Simulation summary

Formula  Functional  Remark  Result
C2/c Y2GeO5 (20-1)/C2/m ZnV2O6 (10-1) heterostructure  r2SCAN+rVV10 with HSE06 band edges  -  valence offset (film less substrate) 0.01 eV; conduction offset (film less substrate) 2.29 eV
CoAl/ZnS (110) interface  r²SCAN  -  interface energy 1.09 J/m²
Im-3m Nb (110) on Cmce P (010)  r2SCAN+rVV10  -  shortest distance across 2.42 Å; interface dipole 0.52 eV
Mg(0001) on LaScO3(100) (orthorhombic perovskite structure)  r2SCAN+rVV10  this method failed a lab check: a work of adhesion's change between two substrates  work of separation 1.00 J/m²; work of adhesion (at most twice the metal's surface energy) 1.00 J/m²; contact angle 60 degrees